Simulation summary

[DFT (PBEsol)] hydroxylated α-cristobalite SiO2(101) (single silanols, 4.9 OH/nm²), band of the Si-O stretch of OH bonded to Hf and Si (one mode per cell) at the reacting site after the step Ge-O-H* + HfCl4 → Ge-O-HfCl3* + HCl (earlier: GeCl4 binds at O-H and loses Cl as HCl, then H2O replaces the grafted group's Cl with OH, releasing HCl (three times)), 1.6 nm² cell (remark: not checked against measurements; the product may have lower forms; less sure, as it couples to atoms that were held): IIR per cell (E ⊥ surface) = 17 km/mol
[PBEsol ΔSCF on r²SCAN+rVV10 geometries] Si(111) with a full monolayer of CH3 in on-top sites, surface C atom (bonded to 2 H and Si, and to Ru of the adsorbate; 0.1 Å above the adsorbate-free surface's top heavy atom) beside reacted RuO4 (split into HORu (with H from the slab, on C) and 3 × O (on Si)), coverage 0.87 per nm² (remark: its lab check passed, but had no case like this; other products may be lower): C 1s core-level binding energy (CLBE, from the surface's pre-adsorption vacuum level, aligned to one measured peak) = 287.25 eV
[r²SCAN on HSE06 geometries] beta-gallium(III) oxide, Be-In pair (BeGa–InGa), charge 0, spin 1/2, on the Ga site with 4 O at a mean 1.84 Å and the Ga site with 6 O at a mean 2.00 Å, about C1 symmetry, nucleus: Ga with 6 O at 1.91 to 2.10 Å, 2.1 Å from the atom with the most spin: e²qQ/h for ⁶⁹Ga = 16.7 MHz, Voronoi spin population of the atom = -0.007 electrons
[r²SCAN+rVV10] slab model of the tetragonal HfO2 (110) surface (P42/nmc, free-standing, 8 cation layers), indexed on a 3.6 × 3.6 × 5.2 Å cell, bare (remark: not checked against measurements; it may have no barrier to the lower form; only metastable): average bond distance in metal layer 1 counting from the face with the higher vacuum energy = 2.058 Å, average bond distance in metal layer 2 counting from the face with the higher vacuum energy = 2.125 Å, average bond distance in metal layer 3 counting from the face with the higher vacuum energy = 2.143 Å, average bond distance in metal layer 4 counting from the face with the higher vacuum energy = 2.138 Å, average bond distance in metal layer 5 counting from the face with the higher vacuum energy = 2.144 Å, average bond distance in metal layer 6 counting from the face with the higher vacuum energy = 2.139 Å
[r²SCAN + T-matrix] cassiterite (stannic oxide), B substitutional on Sn (BSn), charge -1, B relaxed off the site, like an interstitial beside a vacancy (remark: not checked against measurements; the defect's scattering is probably a little low; a charged defect's resonance can depend on the cell's size): lowest resonant phonon-scattering frequency, sharp or broad, from the scattering phase shifts = 3.0 THz
[DFT (r2SCAN)] a-InGaO (In:Ga = 1:5), Ga atom (neighbours O at 1.83, 1.85 and 1.87 Å; H at 1.52 Å; nearest metal Ga at 2.83 Å; 1.52 Å from the defect) at an O vacancy holding two H (charge 0; as two H on metals; the missing O was bonded to 3 Ga; nearest metals Ga at 1.9 Å, Ga at 1.9 Å, Ga at 2.1 Å, Ga at 3.1 Å and Ga at 3.6 Å) (remark: such values missed their lab check; a learned potential made the glass): C_Q(⁷¹Ga) = -30.7 MHz, ηQ = 0.67
[hybrid DFT (HSE06)] O-site N in amorphous Ga-Zn mixed oxide ([Ga]:[Zn] = 1:1), mean over 4 sites with 1 Ga + 3 Zn around the defect's anion, Fermi level at the conduction band minimum, against ½N2 and ½O2 (remark: a learned potential made the glass; not checked against measurements, and a related check on crystals missed): formation energy in charge state -1 = 3.52 eV
[LC-ωPBE] SiO2 on Si(110), Si dangling bond (backed by three Si, a centre of the Pb family) near the interface, 0.9 Å into the Si from interface 1, total charge 0, reaction: Si• + NH3 → Si-NH2 + H (remark: one path at one site in one model; the bonds that change differ from those named; the released atom ends up bonded, not free; the products have a lower arrangement; not checked against measurements): activation energy of the reverse reaction = 0.53 eV
[HSE06 on r²SCAN geometries] amorphous In-Ga-Zn oxide (In:Ga:Zn = 5:1:3), H atom (neighbours Zn at 1.63 Å (which has 3 O), Zn at 1.73 Å (3 O); nearest O at 2.48 and 2.64 Å) at an O vacancy holding one H (charge +1; as H on metal; the missing O was bonded to 2 In and 2 Zn; nearest metals Zn at 1.9 Å, Zn at 2.0 Å, In at 2.2 Å, In at 2.4 Å and Ga at 3.3 Å) (remark: such values missed their lab check, which had only other elements; a learned potential made the glass): NQCC C_Q for ²H = 0.064 MHz, ηQ = 0.41
[r²SCAN+rVV10//rev-vdW-DF2] the reaction TiBr4* → TiBr3* + Br* on Al-terminated Al3Ti(110) precovered with 17.1 Al per nm², 1.4 nm² cell (remark: the same calculation in rev-vdW-DF2 missed its lab check on clean surfaces' barriers; DFT didn't follow the whole path): energy barrier for the surface reaction from the adsorbed initial state = 0.07 eV, transition-state energy relative to the gas-phase reactant = -0.60 eV
[binary-encounter-Bethe (BEB) theory on Hartree-Fock orbitals with an ωB97M-V threshold] gaseous AsH2(NCO), name: (isocyanato)arsine (remark: this method missed its lab check): total electron-impact ionization cross section at the peak = 8.24 Å²
[ωB97M-V/C-PCM//B3LYP-D4] the aqueous oxidation of the Ge-Ge bond of GeH3-GeH3 (a cluster model of germanium) by H2O2 with F⁻, 3 further explicit waters, etchant at 1 mol/L, its parts already together, one-step oxidation (remark: this method missed its lab check; ωB97M-V's barriers for Ge and SiGe are far above those from measured etch rates): largest free energy barrier at 25 °C measured from the reactants or any preceding minimum = 158.6 kJ/mol, base-10 logarithm of the per-bond Eyring rate in s⁻¹ at 25 °C and a pre-associated etchant concentration of 1 mol L⁻¹ = -15.0
[HISS] oxygen vacancy (V_O) close to the interface between amorphous La2O3 and amorphous HfO2, 3.5 Å into the amorphous La2O3 from interface 1, at a site bonded to 4 La (remark: one site in one model; the glass itself may hold the carrier; includes a wider rearrangement of the stack; not converged with the cell's size; the same calculation in HSE06 missed its lab check): Fermi level above the amorphous La2O3 VBM at which charge states 0 and -2 have equal formation energy = 5.02 eV
[RPBE//rev-vdW-DF2] PF adsorbed on Rh(100) (remark: the same calculation in rev-vdW-DF2 missed its lab check): ΔEf (vs. HF(g), PH3(g), H2(g)) = -2.88 eV
[RPBE//rev-vdW-DF2] CHCC(O)O on the (100) surface of iridium (remark: the same calculation in rev-vdW-DF2 missed its lab check): ΔEf (vs. CH4(g), H2O(g), H2(g)) = 5.07 eV
[HSE06-D3(BJ)//r²SCAN+rVV10] hydroxylated α-Al2O3(0001), with 15.3 bridging OH per nm², reaction O-H* + Ni(acac)2 → O-Ni(acac)* + Hacac (first ligand exchange), 1.37 nm² cell (remark: not checked against measurements; a structure isn't fully relaxed): E_ads of the unreacted molecule (negative = bound) = -1.85 eV
[PBEsol ΔSCF on r²SCAN+rVV10 geometries] hydroxylated m-ZrO2(-111) at a bridging OH coverage of 4.5 nm⁻², N atom (bonded to 2 C and Hf) of intact adsorbed HfCp(NMe2)3, coverage 0.75 per nm² (remark: its lab check passed, but had no case like this; partly dissociated, with a bond stretched by over 18%; at best metastable, as a reacted form is lower; a bond of the surface opens): N 1s core-level binding energy (CLBE, from the surface's pre-adsorption vacuum level, aligned to one measured peak) = 402.07 eV
[LAK on r²SCAN geometries] a-InZnO (In:Zn = 1:1), Zn atom (bonded to 4 O at 1.88 to 2.07 Å), defect-free, quenched sample 6 (remark: such values missed their lab check; a learned potential made the glass): ⁶⁷Zn NMR quadrupolar coupling parameter C_Q = -31.1 MHz
[rev-vdW-DF2] Ni_2 cluster on a 1T-PtSe2 monolayer, lowest form found, unreacted with the surface (remark: the same calculation in r2SCAN+rVV10 missed its lab check; rests on an intact structure that is metastable against reacting with the surface; the program warned about an electronic state; a cluster changed between flat and heaped in this method): mean adsorption energy per atom relative to free atoms (positive = exothermic) = 3.01 eV
[LAK on r²SCAN geometries] amorphous indium gallium zinc oxide with an atomic ratio of In:Ga:Zn = 1:4:1, Ga atom (bonded to 4 O at 1.82 to 1.88 Å) (the lower in coupling of 2 such), defect-free, quenched sample 8 (remark: such values missed their lab check; a learned potential made the glass): C_Q(⁷¹Ga) = 11.3 MHz
[r²SCAN+rVV10 on r²SCAN geometries] cobalt disilicide (CoSi2) (Fm-3m, no. 225), (111) cleavage through a layer of substitutional S on Si sites, fluorite-type structure, 2.05 S per nm² or 1 per 4 primitive cells of the plane, neutral cell, cut between atomic planes 1.53 Å apart, with Si outermost on both sides (remark: not checked against measurements): relaxed ΔW_sep per S atom (bulk-to-surface E_seg, negative if embrittling) = -1.84 eV, relative change in relaxed W_sep vs. the pure crystal = -15.7 %, Griffith work of fracture after relaxation (both fracture surfaces together) = 3.24 J/m2
[DFT (r2SCAN)] P transport along the (11-22)/[1-100] symmetric tilt grain boundary in hexagonal close-packed Ru (remark: this method missed its lab check): Em of the P–vacancy complex on Ru sites, ∥ [1-100] = 1.96 eV, Em of the P–vacancy complex on Ru sites, ∥ [11-2-3] = 1.73 eV, Em of the P interstitial/interstitialcy along [1-100] = 2.88 eV, Em of the P interstitial/interstitialcy along [11-2-3] = 2.32 eV
[optB88-vdW on rev-vdW-DF2 geometries] pristine Cu(100), ordered monolayer of the alcohol C12H26O (R-OH → RO* + ½ H2, R = dodecyl), 5.26 molecules per nm², 2 per cell (remark: not checked against measurements): grafting energy per molecule from the vapour onto the ungrafted surface (favourable when negative) = -1.85 eV
[hybrid DFT (HSE06)] aluminum nitride (AlN), Ca-Si pair (CaAl–SiAl), in its lowest form at each charge (remark: the spin is unsure; the pair may not be bound; a charge isn't stable at this strain; not checked against measurements): defect level E(+2/+1) − Ev, (001) biaxial strain of +2% = -0.122 eV
[DD-PBE0 on HSE06 geometries] 4H-silicon carbide, Al-Ge pair (AlSi–GeSi), 4H polytype, charge 0, spin 1/2, on the hexagonal site of Si and the hexagonal site of Si, about C1 symmetry, nucleus: Si with 4 C at 1.88 to 1.89 Å, 7.88 Å from the atom with the most spin (remark: probably depends on the cell's size): Voronoi spin population of the atom = 0.006 electrons
[optB88-vdW//rev-vdW-DF2] CH3I(ads) on the mixed Sc–Si termination of ScSi(010) (unit cell edges c < a < b) (remark: the same calculation in rev-vdW-DF2 missed its lab check): E_ads (negative if bound) = -0.96 eV, ΔEf (vs. CH4(g), HI(g), H2(g)) = -0.33 eV
[hybrid DFT (HSE06)] gallium(III) nitride (GaN), As-H pair (As_N–H_i), charge 0, spin 1/2, about Cs symmetry, nucleus: As with 4 Ga at 2.27 to 2.30 Å, part of the defect, 3.21 Å from the atom with the most spin (remark: this charge is never the stable one): Voronoi spin population of the atom = 0.007 electrons, p contribution to the site's PAW-sphere spin magnetisation = -0.002 electrons, d contribution to the site's PAW-sphere spin magnetisation = 0.003 electrons
[r²SCAN+rVV10] hydroxylated wurtzite ZnO(0001), with 5.6 bridging OH per nm², surface Zn atom (bonded to 3 O, and to O of the adsorbate; 1.4 Å below the adsorbate-free surface's top heavy atom; one of 2 alike) beside intact adsorbed Mo(CO)6, coverage 0.92 per nm² (remark: the slab has an unscreened polarization field; a bond of the surface opens): shortest Zn–O bond length = 1.94 Å, Zn-O bond length (max) = 1.98 Å, Zn–O bond length to the adsorbate = 2.07 Å
[HSE06 on r²SCAN+rVV10 geometries] tetragonal (P42/nmc) ZrO2 with Y on 6.25% of the cation sites and Cl on 3.12% of the anion sites, stress-free, one quasi-random Zr30Y2O62Cl2 cell (remark: not checked against measurements): calculated band gap Eg (counting any defect levels) = 5.16 eV
[r²SCAN on HSE06 geometries] germanium (Ge), Al-N pair (AlGe–NGe), at the measured lattice, charge -1, spin 1/2, about Cs symmetry, nucleus: Al with 1 N at 1.90 Å and 3 Ge at 2.49 to 2.54 Å, part of the defect, 3.61 Å from the atom with the most spin (remark: this charge is never the stable one; the isotropic part lacks core polarization): ²⁷Al isotropic hyperfine coupling constant = -5.04 MHz, ²⁷Al anisotropic hyperfine constant b (A∥ = a + 2b) = 0.77 MHz